Calculated properties

formula  case  theory  remark  bond-averaged ICOHP before surface treatment for the surviving backbonds to Ge and Si of a surface Si atom to which the treatment attaches 1 Cl [eV]  ICOHP averaged over the intact back bonds from surface Si carrying 1 added Cl to its Ge and Si neighbors, after modification [eV]
Si₀.₅Ge₀.₅(100)-(2×1), initially with one H on each dimer atom, in which 6.5 H per nm² have been swapped for Cl  cell area 1.23 nm²  r²SCAN+rVV10  from a provisional projection; one random arrangement of the alloy  -5.32  -5.25